Computed values

Within RPBE on r2SCAN geometries, interstitial Si in Nb (Im-3m) (remark: not checked against measurements) is found to have a solution energy of Si relative to bulk Si of 1.51 eV.
A self-supporting film (orientation (111), thickness 1.2 nm) of Co (Fm3̄m, No. 225) (number of atomic layers N = 6) was studied in r2SCAN on rescaled PBEsol geometries (remark: not checked against measurements), where its energy per atom relative to the bulk crystal at 0 K equals 0.266 eV/atom and its excess energy per unit nominal surface area at 0 K equals 2.40 J/m^2.
Within r2SCAN+rVV10//rev-vdW-DF2, Si* + WF₆* → SiF* + WF₅* on Si-terminated tetragonal WSi₂(112) (remark: this method puts whole depositions too far uphill; the surface itself rearranges) is found to have a ΔE_rxn (species adsorbed separately) of -0.65 eV.
Within ωB97X-D3(BJ), gaseous Re(OH)3⁻ (quartet, anion of: trihydroxorhenium) is found to have a ZPE of 1.065 eV, a harmonic wavenumber of the lowest-frequency vibration of 114 cm-1 and a harmonic wavenumber of the highest-frequency mode of 3896 cm-1.